Computed values

AgCuF<sub>6</sub> [R-3], (11-20) surface, film 7.9 angstroms in thickness by HISS → conduction band minimum below the vacuum level 8.92 eV
LaBiO4 [C2/c], (001) surface, 6.2 Å film by r2SCAN+D3(BJ)-ATM → conduction band minimum below the vacuum level 4.42 eV
ScSCl [Pmmn], nanosheet, 2 ML by HSE06+D3 → conduction band minimum below the vacuum level 4.20 eV
InHBr [C2/m], (001) surface, film 13.4 angstroms in thickness by optB88-vdW → conduction band minimum below the vacuum level 3.08 eV
Ag<sub>2</sub>CdP<sub>2</sub>S<sub>6</sub>, neutral P<sub>Ag</sub> in a sheet, periodic cell with 33 atoms by r2SCAN meta-GGA (remark: doubtful) → conduction band minimum below the vacuum level 4.08 eV
ordered W<sub>0.5</sub>Mo<sub>0.5</sub>STe, neutral V<sub>S</sub> (next to 2 Mo and 1 W) in a sheet, periodic cell with 36 atoms by DFT (PBEsol) (remark: doubtful) → conduction band minimum below the vacuum level 3.57 eV
BaMgS<sub>2</sub> [Pmmn], (010) surface, film 12.5 angstroms in thickness by r2SCAN meta-GGA → conduction band minimum below the vacuum level 2.34 eV
BaVSn<sub>2</sub>F<sub>8</sub> [P-1], (010) surface, film 5.5 angstroms in thickness by DFT (PBEsol) → conduction band minimum below the vacuum level 2.57 eV
ordered In<sub>0.6</sub>Ga<sub>0.2</sub>Al<sub>0.2</sub>Sb [Imm2], (100) surface, film 4.5 angstroms in thickness by HSE06 hybrid DFT → conduction band minimum below the vacuum level 3.72 eV
Al<sub>3</sub>PAs<sub>2</sub> [I-4m2], (100) surface, film 7.9 angstroms in thickness by DFT (PBEsol) → conduction band minimum below the vacuum level 4.40 eV
BaMnP<sub>2</sub>S<sub>8</sub> [P-3], (10-10) surface, film 10.0 angstroms in thickness by r2SCAN meta-GGA → conduction band minimum below the vacuum level 5.31 eV
Ga4Se3S [C2/m], sheet, 3 layers by rVV10 (remark: doubtful) → conduction band minimum below the vacuum level 4.50 eV
TlFeBr3 [Pnma], (010) surface, 5.7 Å film by HSE06 hybrid DFT → conduction band minimum below the vacuum level 3.76 eV
InSbTe<sub>2</sub> [R3m], (11-20) surface, film 8.6 angstroms in thickness by HSE06 hybrid DFT → conduction band minimum below the vacuum level 3.81 eV
BeCd<sub>2</sub>SeTe<sub>2</sub> [Imm2], (010) surface, film 8.5 angstroms in thickness by HSEsol → conduction band minimum below the vacuum level 3.58 eV
InSbSTe<sub>2</sub> [Pm], nanosheet, 1 ML by r2SCAN+D3(BJ) (remark: doubtful) → conduction band minimum below the vacuum level 4.93 eV